Simulation summary

GeBi2Sb2Te7 (P3m1, no. 156), neutral Sb_Bi (site 2 of 2), 36-atom cell, from the pure elements; PET-OMAD-S (machine-learned potential) (remark: doubtful: it includes the strain energy of another functional's geometry); formation energy 0.28 eV
Ga7Te10 (R32, no. 155), neutral V_Ga (site 1 of 3), 34-atom cell, Te-rich; DFT-PBE; formation energy 1.08 eV
MoP (P3m1, no. 156), neutral V_P, 36-atom cell, P-rich; DFT (LDA) (remark: doubtful: it includes the strain energy of another functional's geometry); formation energy 3.76 eV
SnHfGe2O8 (Cmm2, no. 35), neutral Hf_Ge (site 2 of 2), 24-atom cell, from the pure elements; revTPSS (remark: doubtful: it includes the strain energy of another functional's geometry); formation energy -5.09 eV